Computed values

1. amorphous ternary oxide containing indium and zinc in a mole ratio of 1 to 5, Zn atom (with a share of the trapped electrons; neighbours O at 1.94, 1.97 and 2.01 Å; nearest metal In at 2.50 Å; 3.86 Å from the defect) at interstitial H (charge -1; as a hydroxyl; nearest metals Zn at 2.5 Å, Zn at 2.6 Å, Zn at 2.6 Å, Zn at 2.7 Å and In at 2.7 Å): r²SCAN (remark: a learned potential made the glass; it may ionize in a larger cell; metals trap two of the electrons, and in HSE06 such forms are almost never as stable as charge +1; includes a lasting rearrangement of the glass) ns(defect) − ns(no defect) within the same atom's sphere 0.11
2. amorphous ternary oxide containing indium and gallium in a mole ratio of 1 to 2, In atom (with a share of the trapped electrons; neighbours O at 2.19, 2.20, 2.23, 2.27 and 2.29 Å; nearest metal In at 2.83 Å; 2.08 Å from the defect) at an O vacancy holding one H (charge -1; as H on metal; the missing O was bonded to 2 In and 2 Ga; nearest metals In at 1.8 Å, Ga at 2.0 Å, In at 2.1 Å, Ga at 2.5 Å and Ga at 3.7 Å): r²SCAN (remark: a learned potential made the glass; metals trap two of the electrons, and in HSE06 such forms are almost never as stable as charge +1) ns(defect) − ns(no defect) within the same atom's sphere 0.08
3. amorphous multicomponent oxide with In, Ga and Zn cations in a mole ratio of 2:3:1, Ga atom (with a share of the trapped electrons; neighbours O at 1.87, 1.90 and 1.94 Å; nearest metal Ga at 2.44 Å; 1.76 Å from the defect) at an O vacancy (charge 0; the missing O was bonded to 1 In and 2 Ga; nearest metals Ga at 1.7 Å, Ga at 1.8 Å, In at 2.6 Å, In at 3.2 Å and Zn at 3.5 Å): r²SCAN (remark: a learned potential made the glass) ns(defect) − ns(no defect) within the same atom's sphere 0.11
4. amorphous In-Ga-Zn oxide (In:Ga:Zn = 1:2:1), Ga atom (with a share of the trapped electrons; neighbours O at 1.87, 1.88 and 1.88 Å; nearest metal Ga at 2.40 Å; 2.48 Å from the defect) at an O vacancy holding one H (charge -1; as H on metal; the missing O was bonded to 1 In and 2 Ga; nearest metals Ga at 1.7 Å, Ga at 2.1 Å, Ga at 2.5 Å, In at 3.2 Å and In at 3.4 Å): r²SCAN (remark: a learned potential made the glass; metals trap two of the electrons, and in HSE06 such forms are almost never as stable as charge +1; includes a lasting rearrangement of the glass) ns(defect) − ns(no defect) within the same atom's sphere 0.07
5. amorphous ternary oxide containing gallium and zinc in a mole ratio of 2 to 1, Ga atom (with a share of the trapped electrons; neighbours O at 1.89, 1.94 and 1.99 Å; nearest metal Ga at 2.44 Å; 3.18 Å from the defect) at interstitial H (charge -1; as a hydroxyl; nearest metals Ga at 2.4 Å, Zn at 2.5 Å, Zn at 2.7 Å, Ga at 3.2 Å and Ga at 3.2 Å): r²SCAN (remark: a learned potential made the glass; metals trap two of the electrons) ns(defect) − ns(no defect) within the same atom's sphere 0.15
6. amorphous multicomponent oxide with In, Ga and Zn cations in a mole ratio of 1:1:2, Zn atom (with a share of the trapped electrons; neighbours O at 1.96, 1.96 and 2.19 Å; nearest metal Ga at 2.51 Å; 1.58 Å from the defect) at an O vacancy holding one H (charge -1; as H on metal; the missing O was bonded to 1 Ga and 2 Zn; nearest metals Zn at 1.6 Å, Ga at 1.7 Å, Zn at 2.1 Å, Zn at 3.2 Å and Ga at 3.3 Å): r²SCAN (remark: a learned potential made the glass; it may ionize in a larger cell; metals trap two of the electrons, and in HSE06 such forms are almost never as stable as charge +1) ns(defect) − ns(no defect) within the same atom's sphere 0.06